Computed values

V2MnIr3 (space group P4/mmm, No. 123) was studied in PBEsol, where its N(E) within ~0.4 eV of EF equals 1.224 states/eV per atom, its near-EF spin polarization equals -22.58 %, its highest Γ-point phonon frequency of the simulation cell equals 241.1 1/cm and its maximum spin magnetic moment on a single atom equals 3.366 Bohr magnetons. TiWCoPt (space group Pmmm, No. 47) was studied in vdW-DF3-opt2, where its N(E) within ~0.4 eV of EF equals 0.882 states/eV per atom. Within optB86b-vdW, AlB2-type ZrB2 (space group P6/mmm, No. 191) is found to have a N(E) within ~0.4 eV of EF of 0.105 states/eV per atom. antiperovskite Sc3InN (space group Pm-3m) was studied in LDA, where its N(E) within ~0.4 eV of EF equals 0.468 states/eV per atom.